## the reaction Rh(CH2CHCH2)3* + O* → Rh(CH2CHCH2)2* + CH2CHCH2O* on Rh(111) precovered with 5.7 CO per nm², 1.57 nm² cell
harmonic transition-state theory on r2SCAN+rVV10//rev-vdW-DF2 results
remark: the same calculation in rev-vdW-DF2 missed its lab check on clean surfaces' barriers; an adsorbed state may be short-lived; the barrier may be too low, as DFT didn't follow the whole path; DFT didn't follow the whole path; the slab's lower magnetic state isn't used
log10 of the forward reaction rate per site in s⁻¹ at unit coverages and 200 °C: -4.4
log10 of the forward reaction rate per site in s⁻¹ at unit coverages and 300 °C: -1.3
log10 of the forward reaction rate per site in s⁻¹ at unit coverages and 400 °C: 0.9

## interstitial H near the interface of orthorhombic HfO2(100) on amorphous SiO2, 2.8 Å into the amorphous SiO2 from interface 2, bonded to 1 O at charge +1, bonded to 1 Hf + 1 Si at charge -1
HISS results
remark: one site in one model; a metastable level in HSE06; its depth differs with its charge; the same calculation in HSE06 missed its lab check
ε(0/-1) above the valence band of orthorhombic-phase HfO2: 3.06 eV

## Zr diffusion along the Σ5 (210)[001] symmetric tilt grain boundary in fcc Al
RPBE results
remark: the same calculation in r2SCAN missed its lab check
migration energy of the Zr–vacancy pair on Al sites along [001]: 0.90 eV
migration energy of the Zr–vacancy pair on Al sites along [1-20]: 1.13 eV
Em^[001] (Zr interstitial/interstitialcy): 1.11 eV

## the reaction 1/2 [Cu(iPr-amd)]2(g) + 2 Al(CH3)3(g) → CuAl(s) + Al(iPr-amd)(CH3)2(g) + 4 CH3(g), iPr-amd: N,N'-diisopropylacetamidinate
rev-vdW-DF2 results
remark: this method missed its lab check, putting depositions too far uphill
ZPE-uncorrected reaction energy (electronic energies only): 4.67 eV
free energy change of the reaction at 200 °C, 1 bar of each gas: 2.80 eV
free energy change of the reaction at 300 °C, 1 bar of each gas: 2.47 eV
free energy change of the reaction at 400 °C, 1 bar of each gas: 2.15 eV

## reaction MoH2(EtCp)2* → MoH2(EtCp)* + (EtCp)* on Mo(110) precovered with 1.7 (EtCp) per nm², supercell area of 1.75 nm²
harmonic transition-state theory on RPBE//rev-vdW-DF2 results
remark: an adsorbate's ring lies on the surface, and has nearly left its metal; only an estimate, as no saddle converged; may be too fast, as any rise to the separated fragments isn't counted
log10 kf(200 °C) in s⁻¹: 3.6
log10 kf(300 °C) in s⁻¹: 5.2
log10 kf(400 °C) in s⁻¹: 6.3

## hydroxylated (101) face of α-cristobalite SiO2 with 4.9 OH nm⁻² present as single silanols, gain peak (mostly the rock of CH3 bonded to C) in the infrared difference spectrum (after less before, reacting groups only, field normal to the surface, 20 cm-1 line width) of the step O-H* + Hf(OiPr)4 → O-Hf(OiPr)3* + iPrOH, 1.6 nm² surface cell
r2SCAN+rVV10 results
remark: such values missed their lab check in r2SCAN+rVV10; the product may have lower forms
harmonic normal-mode frequency: 1180 cm⁻¹

## antipolar orthorhombic (Pbca) HfO2 doped with 6.25 cat.% Er, charge-compensated by oxygen vacancies on 1.56% of the O sites, polar-phase (111) in-plane lattice, ε∥ = +2%, this phase in its lowest-energy epitaxial orientation, single quasirandom Hf30Er2O63 supercell
HSE06 on r2SCAN+rVV10 geometries results
remark: not checked against measurements; 4f levels left out
calculated bandgap (counting any defect levels): 5.58 eV

## wurtzite BeO (P63mc), Se on O's site
r2SCAN results
shortest Se–O separation, defect charge +2: 1.93 Å
off-center displacement of Se (charge state +2): 0.28 Å
shortest Se–Be separation, defect charge +1: 2.02 Å
off-center displacement of Se (charge state +1): 0.03 Å
shortest Se–Be separation, defect charge -2: 1.99 Å
off-center displacement of Se (charge state -2): 0.20 Å

## monoclinic HfO2, Ba(Hf)-F(O) complex, charge -1, on the O site with 3 Hf at 2.04 to 2.14 Å, atom: Ba with 6 O at 2.36 to 2.60 Å and 1 F at 2.42 Å, part of the defect
PBEsol ΔSCF on r2SCAN geometries results
remark: such values missed their lab check, which had only other elements
Ba 3d core-level shift with respect to Ba_Hf in the -2 charge state: 0.49 eV

## Ge4SeS3 (P-1), Ta(Ge), ordered alloy, Wyckoff position 2i, CN = 3 (S), d_avg = 2.44 Å, Δμ = 0 relative to the pure elements
rev-vdW-DF2 with HSE06 band edges results
remark: not checked against measurements
energy of defect formation with the Fermi level at the gap centre: 1.17 eV
equilibrium charge state for a mid-gap Fermi level: 0.00 e

## zinc-blende GaP (F-43m), Mg(Ga)-V(P) complex, charge -3, spin 1/2, about Cs symmetry, nucleus: P with 3 Ga at 2.33 to 2.34 Å and 1 Mg at 2.59 Å, 4.28 Å from the atom with the most spin, mean of 2 alike
PBEsol on HSE06 geometries results
Voronoi spin population of the atom: 0.010 electrons

## second transition state in the aqueous oxidation of the Si-Si bond of Si(OH)-Si at a corner of a ten-atom cage cut from silicon and capped with H, as on a (111) face (a cluster model of silicon) by H2O2 with F⁻, 3 further explicit waters, etchant at 1 mol/L, its parts already together, multistep oxidation; at this point: Si-O forms, Si-Si breaks, O-O breaks and H transfer
B3LYP-D4/C-PCM results
length of the Si–Si bond to the leaving group: 2.552 Å
unsigned wavenumber of the imaginary mode: 388 cm⁻¹